Simulation summary

| Crystal | Space group | System | Theory | Remark | Magnetic moment per atom [μB/atom] | expt. |
|---|---|---|---|---|---|---|
| Cr2 Pt3 | #139 | - | DFT-PBEsol | doubtful | 0.13 | - |
| ordered Sc2Hf0.5Zr0.5Co3 | #139 | - | DFT-r2SCAN | - | 0.22 | - |
| Gd1 Ge2 Li1 Pt1 | #119 | - | r2SCAN+SOC | - | 1.42 | - |
| Mn4 S1 Se1 Te3 Zn1 | #8 | - | DFT-r2SCAN | not the ground state | 2.00 | - |
| nickel trifluoride | #221 | fixed TiF3 cell | DFT-r2SCAN | doubtful | 0.35 | - |
| Gd1 Ru2 | #227 | - | DFT-PBEsol | not the ground state | 0.00 | Gd1 Ru2 (phase not stated): saturation moment per atom 2.12 μB |
| I6 Mg2 Mn1 | #12 | - | DSH | - | 0.56 | - |
| NiRu | Pm-3m | on the lattice of NiMn | WC | - | 0.00 | - |
| YMn2Si2 | Fmmm | - | DFT-PBEsol | doubtful: it relaxed to a cell whose proportions differ from the given one's by over 8% | 0.67 | - |
| S3 Se1 Sn1 V1 | #6 | - | SCAN | - | 0.16 | - |
| Ga1 Ir2 Mn1 | #123 | - | LDA (VWN) | - | 1.04 | - |
| Co4 Ga1 Ti1 | #216 | - | DFT (LDA) | - | 0.00 | - |
| Mn3 Nb2 Sc1 | #123 | - | LDA (VWN) | - | 0.36 | - |
| Ag1 V1 | #129 | fixed TiAg cell | TM | doubtful: the cell isn't fully relaxed | 0.49 | - |
| Cu2CrScO4 | C2/m | - | AM05+U | - | 0.00 | - |
| Hg1 Mn3 S3 Te1 | #25 | fixed Mg3HgS3Te cell | DFT-PBEsol | - | 1.86 | - |